Task: estimate the r2SCAN result for Co4Sb4TeS3 in P1.
Answer: CoSbS–CoSbTe mixing energy (P21/c endmembers as reference) 50.14 meV per atom